DFT results

| Compound | Space group | Functional | Remark | E_f [eV per atom] | experiment |
|---|---|---|---|---|---|
| Zn₂SiO₄ (zinc silicate) | I-42m, tetragonal | HSE06 | doubtful: it includes the strain energy of another functional's geometry | -2.2 | Zn2SiO4 (R-3): formation enthalpy = -1636.7 kJ/mol, or -2.4233 eV/atom (298 K) |
| Al₇As₅Sb₂ | Imm2, orthorhombic | SevenNet-l3i5+D3(BJ) (machine-learned potential) | - | -0.3 | - |
| La3Ag2Al7 | R-3m | PBEsol | - | -0.5 | - |
| Cu2TeCl6 | R-3 | LDA | doubtful: it includes the strain energy of another functional's geometry | -0.7 | - |
| HfWSi₂C₄ | P3m1, trigonal | PET-MAD-S 1.6 (machine-learned potential) | - | 0.0 | - |
| Nb₈Au | I4/mmm, tetragonal | MACE-MPA-0 (machine-learned potential) | - | 0.0 | - |
| A15 trichromium silicide | - | PBEsol | - | -0.4 | formation enthalpy = -33 kcal/mol, or -0.358 eV/atom (298 K) |
| Ba3Au4In2 | C2/m | PBEsol | - | -0.6 | - |